DFT results

## surface-fluorinated monoclinic HfO2(-111) (F coverage: 18.3 atoms/nm²), reaction Hf* + 4 F* + SiI4(g) → Hf vacancy + HfF3I(g) + SiFI3(g) at a top Hf atom (originally bonded to already come out onto the surface, 6.3 Å from its site, and has 6 F), in a rebuilt form of the surface, 1.31 nm² cell
rev-vdW-DF2//r2SCAN+rVV10 results
remark: r2SCAN+rVV10 missed its lab check on which materials etch; the surface has many rebuilt forms, and lower ones may exist; the surface is metastable, as it has a lower form
overall reaction energy per atom removed: 2.11 eV

## (100) crystal plane of beta-phase ZrF4, as a surface, reaction Zr* + 4 F* + SiI4(g) → Zr vacancy + ZrF3I(g) + SiFI3(g) at a top Zr atom (originally bonded to 6 F), 1.54 nm² cell
rev-vdW-DF2//r2SCAN+rVV10 results
remark: r2SCAN+rVV10 missed its lab check on which materials etch
overall reaction energy per atom removed: 2.43 eV

## bulk crystalline La2O3 [P-3m1], etch reaction 1/2 La2O3(s) + 3 Hhfac(g) → La(hfac)3(g) + 1.5 H2O(g)
RPBE//r2SCAN+rVV10 results
remark: only r2SCAN+rVV10 has a lab check's verdict
overall reaction energy per atom removed: -1.42 eV

## bulk crystalline CoCl2 [R-3m], etch reaction CoCl2(s) + CH3OH(g) → CoCl(OCH3)(g) + HCl(g)
r2SCAN+rVV10 results
overall reaction energy per atom removed: 2.93 eV